[DFT (r2SCAN)] V4Co5RhPt2 (space group Cm, no. 8): V/N = 12.2 Å³ per atom
[HSE06+D3(BJ)] ScBiSb2Te6 (space group Cm), neutral Sb vacancy (site 2 of 2), 30-atom cell: calculated largest spacing between adjacent energy levels near the Fermi level = 1.033 eV, calculated gap between the highest occupied and lowest unoccupied levels = 0.000 eV
[DFT (LDA)] V2NiCu (space group P4/mmm), (110) surface, 7.0 Å film: electronic DOS in a window of about ±0.2 eV centered on the Fermi energy = 1.283 states/eV per atom
[DFT (LDA)] L12 ScRh3, (311) face, slab thickness = 3.5 Å: vacuum work function = 4.01 eV
[DFT (LDA)] Cu8Sb (space group I4/mmm), neutral H interstitial, 27-atom cell: electronic DOS in a window of about ±0.4 eV centered on the Fermi energy = 0.280 states/eV per atom
[HISS] FeCu3Sb4Te4 (space group Pm, no. 6) (remark: not the ground state; doubtful): calculated band-gap energy = 0.52 eV
[HSEsol] MoVS3Se (space group Cm), sheet, 2 layers: electronic DOS in a window of about ±0.2 eV centered on the Fermi energy = 0.332 states/eV per atom
[r2SCAN+D3(BJ)] HfZrS2Te2 (space group Cm, no. 8): mean spacing of neighbouring layers = 6.470 Å
[optPBE-vdW] Rh3Cu (space group C2/m, no. 12), neutral interstitial O atom, 32-atom simulation cell, Cu-rich chemical potentials (remark: doubtful: it includes the strain energy of another functional's geometry): formation energy = 1.20 eV
[MACE-MPA-0 (machine-learned potential)] Co3PdNi3 (space group I4mm), (100) surface, 3.8 Å film: surface energy σ = 2.21 J/m2
[DFT (LDA)] Al2SSe2 (space group I4_1md, no. 109), substitutional P impurity at the S site, 1 out of 6: cell spin magnetic moment = 1 μ_B, largest on-site spin moment = 0.320 μ_B
[DFT (PBEsol)] Ni4AgAl5 (space group P4/mmm, no. 123): frequency of the lowest Γ-point optical mode (negative values denote imaginary frequencies) = 68.33 cm-1
[hybrid DFT (HSE06)] Ag2SbTe2Se (space group Cmc21), (010) surface, 10.8 Å film: calculated band-gap energy = 0.00 eV
[DFT (r2SCAN)] ZrTa2Al4 (space group I4/mmm), (101) surface, 4.2 Å film: mean distance to the closest neighbouring atom = 2.641 Å, extent of the slab's atomic coordinates along the surface normal = 2.403 Å, minimum interatomic distance = 2.523 Å
[MACE-MPA-0 (machine-learned potential)] NiCuAl2 (space group R3m, no. 160): VRH shear modulus G = 40.73 GPa, VRH Young's modulus = 109.4 GPa, single-crystal elastic constant C11 = 155.2 GPa, single-crystal elastic constant C12 = 94.81 GPa, single-crystal elastic constant C13 = 81.55 GPa, single-crystal elastic constant C33 = 228.5 GPa
[r2SCAN+SOC] Ti3AgS6 (space group P-31c, no. 163), substitutional P impurity at the S site, 1 out of 24: electronic DOS in a window of about ±0.4 eV centered on the Fermi energy = 0.391 states/eV per atom
[SOGGA11] Tl3OAt (space group P6_3/mmc, no. 194), neutral interstitial H atom, 30 atoms/cell: cell spin magnetic moment = 1 μ_B
[r2SCAN+D3(BJ)-ATM] Ba2RuO2Se2 (space group C2/m, no. 12), (010) face, slab thickness = 6.0 Å: largest on-site spin moment = 1.316 μ_B
[AM05] Pt4CuAl7 (space group R3m, no. 160), neutral Pt vacancy (site 3 of 4), 48 atoms/cell: electronic DOS in a window of about ±0.4 eV centered on the Fermi energy = 0.382 states/eV per atom
[r2SCAN+SOC] Ti3Cr2Si3 (space group P6_3/mcm, no. 193), substitutional vanadium impurity at the Ti site, 1 out of 12: electronic DOS in a window of about ±0.4 eV centered on the Fermi energy = 0.745 states/eV per atom
[DFT (r2SCAN)] Ca2MgCu3As4 (space group P-4m2), Au substituting for Cu (4-fold site), 1 in 12: a = 4.253 Å, lattice parameter c = 10.41 Å, ⟨dNN⟩ (dopant site, 4-fold coordination) = 2.742 Å, ΔV_atom/V_atom = 0.828 %
[r2SCAN+SOC] Pd3AgZn (space group C2/m), (001) surface, 7.0 Å film: vacuum work function = 4.44 eV
[DFT (PBEsol)] wolframite InTaO4 (space group P2/c): E_f = -2.44 eV atom⁻¹
[DFT (r2SCAN)] YRh3Sn2 (space group P6mm, no. 183), neutral antisite Rh on the Sn sublattice, 36 atoms/cell: electronic DOS in a window of about ±0.4 eV centered on the Fermi energy = 0.500 states/eV per atom